We ran r2SCAN meta-GGA on cubic HfN in Fm-3m, no. 225 (in tension along [110], other stresses relaxed) and found that its length of the most stretched Hf–N bond at 0% tensile strain is 2.261 angstrom, its length of the most stretched Hf–N bond at 1% tensile strain is 2.268 angstrom, its length of the most stretched Hf–N bond at 2.5% tensile strain is 2.278 angstrom, its length of the most stretched Hf–N bond at 5% tensile strain is 2.296 angstrom, its length of the most stretched Hf–N bond at 7.5% tensile strain is 2.318 angstrom and its length of the most stretched Hf–N bond at 10% tensile strain is 2.340 angstrom.